Calculations on AlIn6P7 (R3m, #160) (lattice fixed to that of Ga6AlP7) with DFT-PBE yield a calculated Eg^dir of 1.723 eV.

Calculations on a 2D sheet of germanium(II) selenide (under an in-plane biaxial strain of -2%) with DFT-PBE yield a mean distance to the closest neighbouring atom of 2.548 Å, a z_max − z_min of the atomic positions of 2.664 Å, a shortest Se–neighbor distance in the first coordination shell of 2.548 Å and a longest Se bond length in the first coordination shell of 2.651 Å.